Q: What does DFT (PBE) give for a neutral P-on-As antisite in InGaPAs (C222) (under -2.4% of biaxial strain in the (110) plane (on the ordered crystal's own axes), 32-atom cell)?
A: The computed largest E_g near the Fermi energy is 0.291 eV and the computed E_gap (HOMO-LUMO) is 0.291 eV.

Q: What does DFT-LDA give for a neutral N interstitial in ScAlN2 (Cm) (36-atom cell)?
A: The computed largest E_g near the Fermi energy is 0.464 eV and the computed E_gap (HOMO-LUMO) is 0.000 eV.

Q: What does PBE+D3 give for In11SiGa4Te4Se12 (P3m1)?
A: The computed largest E_g near the Fermi energy is 0.215 eV and the computed E_gap (HOMO-LUMO) is 0.000 eV.

Task: estimate the PBEsol0 result for the neutral zinc vacancy in ZnMg₃O₄ (R3̄m, No. 166) (32-atom cell).
Answer: computed largest E_g near the Fermi energy 4.748 eV, computed E_gap (HOMO-LUMO) 0.000 eV, total magnetic moment per cell 2 μB and highest spin moment of any atom 0.251 μB

Task: estimate the r²SCAN+D4 result for neutral antisite gallium on the indium sublattice in InAl₂GaO₆ (R3, No. 146) (40-atom cell).
Answer: computed largest E_g near the Fermi energy 3.976 eV and computed E_gap (HOMO-LUMO) 3.976 eV

Q: What does HSE06@PBE give for MgSiO3 (C2/m)?
A: The computed largest E_g near the Fermi energy is 6.572 eV and the computed E_gap (HOMO-LUMO) is 6.572 eV.
Experiment gives MgSiO3 (enstatite, Pbca) a band gap of 8.8 eV (300 K, normal-incidence specular reflectance).

Q: What does revPBE give for VNa₃O₄ (I4̄2m, No. 121) (under +2.4% of biaxial strain in the (001) plane)?
A: The computed largest E_g near the Fermi energy is 3.893 eV and the computed E_gap (HOMO-LUMO) is 3.893 eV.

Q: What does DFT-LDA give for Sn₂ZrS₆ (P3̄m1, No. 164)?
A: The computed largest E_g near the Fermi energy is 0.710 eV and the computed E_gap (HOMO-LUMO) is 0.710 eV.

Q: What does PBE+D3(BJ) give for the neutral carbon vacancy (site 4 of 4) in C₄Si (R3̄m, No. 166) (70-atom cell) (remark: doubtful: the moment doesn't fit the electron count, so bands are partly filled on this k-mesh)?
A: The computed largest E_g near the Fermi energy is 0.667 eV and the computed E_gap (HOMO-LUMO) is 0.000 eV.

Q: What does mBJ give for Hf4Ni4PbSi3 (P-43m)?
A: The computed largest E_g near the Fermi energy is 0.516 eV and the computed E_gap (HOMO-LUMO) is 0.516 eV.

Q: What does PBE+D3(BJ) give for AlGaAs₂ (P4̄m2, No. 115) (under +2% of biaxial strain in the (001) plane)?
A: The computed largest E_g near the Fermi energy is 0.657 eV and the computed E_gap (HOMO-LUMO) is 0.657 eV.

Task: estimate the HSE06 hybrid DFT result for GaAl₃Be₂O₈ (Pm, No. 6).
Answer: computed largest E_g near the Fermi energy 5.538 eV and computed E_gap (HOMO-LUMO) 5.538 eV

Q: What does DFT (PBE) give for a neutral Al-on-P antisite (site 1 of 2) in Ga2Al2P3As (Pmm2) (32-atom cell)?
A: The computed largest E_g near the Fermi energy is 0.316 eV and the computed E_gap (HOMO-LUMO) is 0.000 eV.

Q: What does DFT (PBE) give for the neutral phosphorus vacancy (next to 3 Al and 1 Ga) in AlGa₂P₃ (P3m1, No. 156) (24-atom cell) (remark: doubtful: the moment doesn't fit the electron count, so bands are partly filled on this k-mesh)?
A: The computed largest E_g near the Fermi energy is 0.469 eV and the computed E_gap (HOMO-LUMO) is 0.000 eV.

Task: estimate the DFT-LDA result for indium incorporated on the silicon sublattice in ZnMgSiO₄ (Imma, No. 74) (1 in 8).
Answer: computed largest E_g near the Fermi energy 2.773 eV and computed E_gap (HOMO-LUMO) 0.000 eV

Task: estimate the DFT (PBE) result for the neutral chlorine vacancy in Na₃OCl (Pm3̄m, No. 221) (40-atom cell) (remark: doubtful: the moment doesn't fit the electron count, so bands are partly filled on this k-mesh).
Answer: computed largest E_g near the Fermi energy 1.476 eV and computed E_gap (HOMO-LUMO) 0.000 eV

Q: What does TPSS give for SnZnO₃ (R32, No. 155)?
A: The computed largest E_g near the Fermi energy is 1.312 eV and the computed E_gap (HOMO-LUMO) is 1.312 eV.
In experiments on SnZnO3 (phase not stated), the band gap is 3.5 eV (1e+20 carriers per cm³).

Task: estimate the DFT (PBE) result for the neutral hydrogen interstitial in zincblende SiGe (54-atom cell) (remark: doubtful).
Answer: computed largest E_g near the Fermi energy 0.231 eV
When Si0.5Ge0.5 (alloy, amorphous) is measured, the optical gap is 1.43 eV (film, hydrogenated a-Si,Ge:H, about 50 at.% Ge, magnetron sputtered, Tauc plot).

Task: estimate the DFT-LDA result for Ge₃SiO₈ (P2/m, No. 10).
Answer: computed largest E_g near the Fermi energy 1.735 eV and computed E_gap (HOMO-LUMO) 1.735 eV

Q: What does HSE06@PBE give for the neutral oxygen vacancy in α-MoNa₂O₄ (28-atom cell)?
A: The computed largest E_g near the Fermi energy is 3.241 eV and the computed E_gap (HOMO-LUMO) is 2.766 eV.
When undoped MoNa2O4 (Fd-3m) is measured, the optical gap is 4.57 eV (absorption edge from [F(R)hv]^2 plot, UV-Vis diffuse reflectance).

Task: estimate the r2SCAN meta-GGA result for AlGaN₂ (Cm, No. 8).
Answer: computed largest E_g near the Fermi energy 3.446 eV and computed E_gap (HOMO-LUMO) 3.446 eV

Q: What does HSE06@PBE give for the neutral sulfur vacancy (site 2 of 8) in Sn₃HfS₈ (P1, No. 1) (24-atom cell)?
A: The computed largest E_g near the Fermi energy is 1.480 eV and the computed E_gap (HOMO-LUMO) is 1.480 eV.

Q: What does HSE06@PBE give for a neutral nitrogen interstitial in Si₄N₄SeO (Cm, No. 8) (30-atom cell) (remark: doubtful)?
A: The computed largest E_g near the Fermi energy is 2.513 eV.

Task: estimate the PBE+D3(BJ) result for Ba₄Se₃S₅ (P1, No. 1).
Answer: computed largest E_g near the Fermi energy 1.142 eV and computed E_gap (HOMO-LUMO) 1.142 eV